Computed values

According to r2SCAN, the nickel platinum fluoride NiPtF₆ (space group Fm-3m, cubic) has a calculated electronic band gap of 1.70 eV.
At the r2SCAN level, V₂AgAl intermetallic (space group P4/nmm, tetragonal) shows a maximum local magnetic moment of 1.92 Bohr magnetons, a saturation magnetisation μ_0M_s of 0.00 T and an absolute value of the spin polarization at EF of 0.00 %.
According to r2SCAN+rVV10, Cr₄Pd intermetallic (space group I4/mmm, tetragonal) has a formation enthalpy of 0.05 eV atom⁻¹.
According to r2SCAN, the calcium gold gallium oxide CaAuGaO₄ (space group P2₁/c, monoclinic) has a net magnetization of 0.00 Bohr magnetons per atom.
According to r2SCAN+U+rVV10, the manganese vanadium iodide MnVI₄ (space group Fdd2, orthorhombic) has a B0 of 31 GPa.
According to r2SCAN+rVV10, Pr₂B₄O₈ICl (space group P-1, triclinic) has a B0 of 78 GPa.
According to r2SCAN+rVV10, the cobalt tantalum telluride Co₂TaTe₂ (space group P2/m, monoclinic) (treated as non-magnetic) has a mass density of 9.54 g/cc, a cohesive energy (E_coh) of 4.90 eV atom⁻¹ and an electronic DOS g(EF) of 0.644 per eV per atom.
According to r2SCAN, Cd₄O₃Te (3 3 1) (space group P-43m, cubic) has a surface energy γ of 0.38 J m⁻².
At the r2SCAN level, Ge₅Si₃O₁₆ (space group Cmmm, orthorhombic) shows a calculated electronic band gap of 3.63 eV.
According to r2SCAN+U, TiV2O4 (space group Cm) has a maximum local magnetic moment of 2.10 Bohr magnetons and a saturation magnetisation μ_0M_s of 0.00 T.
According to r2SCAN, ScMgCF (space group P6₃mc, hexagonal) has a formation enthalpy of -1.65 eV atom⁻¹.
According to r2SCAN+rVV10, RuPoBr6 (space group P-1) has a mass density of 5.17 g/cc, an energy relative to competing phases of 39 meV per atom, a cohesive energy (E_coh) of 2.67 eV atom⁻¹ and an electronic DOS g(EF) of 0.24 per eV per atom.